According to r²SCAN, strontium cyanate [R3c, rhombohedral] has an enthalpy of formation of -1.4 eV per atom.

At the r2SCANh level, SnGe3O8 [Immm] shows an enthalpy of formation of -1.8 eV per atom.

According to r²SCAN, YWN2 [Pnma, orthorhombic] has an enthalpy of formation of -1.3 eV per atom.

According to r²SCAN, Sc5Si6 [Cmmm, orthorhombic] has an enthalpy of formation of -0.8 eV per atom.

At the r²SCAN level, Sc4SeS2 [R-3m, rhombohedral] shows an enthalpy of formation of -1.7 eV per atom.

At the r²SCAN level, CaPd2Ga [P63/mmc, hexagonal] shows an enthalpy of formation of -0.8 eV per atom.

According to r²SCAN, dipotassium tungstate [C2/m, monoclinic] has an enthalpy of formation of -2.4 eV per atom. Experiment gives it a formation enthalpy of -1510.3 kJ/mol.

At the r2SCAN+rVV10 level, LiGaTeS [Pna21, orthorhombic] shows an enthalpy of formation of -0.9 eV per atom.